r2SCAN gives a SH-treated Ga dangling bond (N3 back-bonded) near the SiO2/GaN interface on the polar faces (0.7 Å inside GaN from interface 1, SiO2/GaN on the (0001) Ga face) (remark: one site in one model; a metastable level in HSE06; a lower structure may be missing; the passivant also bonds to other atoms; a nearby site is lower; a lower state of another sort isn't counted; its depth differs with its charge; the same calculation in HSE06 missed its lab check) a (+2/+1) charge transition level above the VBM of GaN of 0.83 eV and a (+1/0) charge transition level above the VBM of GaN of 0.08 eV. HISS predicts that C on Ga's site with added H near the interface of Al2O3 on GaN(0001) (3.3 Å inside GaN from interface 1, Al2O3/GaN on the (0001) Ga face) (remark: one site in one model; a metastable level in HSE06; the passivant doesn't stay bonded at the defect; includes a wider rearrangement of the stack; involves a charge at which the stack's own anions bond to each other; the same calculation in HSE06 missed its lab check) has a (+4/+3) charge transition level above the VBM of GaN of 2.00 eV.